Simulation summary

| Compound | Symmetry | System | Method | Mean density of states in a window of roughly ±0.4 eV centred on E_F [states/eV per atom] |
|---|---|---|---|---|
| Ta₂W₃C₅ | Amm2 | neutral tantalum vacancy, 30-atom simulation cell | r²SCAN+D3(BJ) | 0.414 |
| ordered Mg₂.₅Zn₀.₅Ag | Pbam | copper replacing zinc, on 1 of 4 sublattice sites | DFT-LDA | 0.280 |